Calculated properties

Compound, Space group, Method, Mean atomic volume [Å³/atom]
ordered Ba0.25Sr0.75O, No. 221, rigid-ion Morse (force field), 18.0